First-principles data

Compound & Space group & Case & Theory & Result \\
\hline
Hf₂TiMoN₂ & Amm2, #38 & (010) face, 11.2 Å thick layer & HISS & density of states within about 0.2 eV of the Fermi level 0.373 states/eV per atom \\
Ta₂W₃S₁₀ & Cm, #8 & two-dimensional structure, layer count 1 & r²SCAN-L & density of states within about 0.2 eV of the Fermi level 0.320 states/eV per atom \\
MgFe2 & P63/mmc & (10-10) surface, 8.3 Å film & HSE12 & density of states within about 0.2 eV of the Fermi level 0.232 states/eV per atom; spin polarisation near the Fermi level 32.31 %; largest spin moment on one atom 3.216 μB \\
ZrTi₆Ge₄ & R3̄m, #166 & (0001) face, 21.1 Å thick layer & PBEsol & density of states within about 0.2 eV of the Fermi level 1.066 states/eV per atom \\